- YRe4Si2 [P42/mnm], Ga_Si center, 1/8 substitution: HSE06 energy of substitution 1.26 eV
- TiMo3S2Te6 [Pm], Bi_Mo center (next to 2 S and 4 Te), 1/6 substitution: SOGGA11 (remark: doubtful: it includes the strain energy of another functional's geometry) energy of substitution 3.54 eV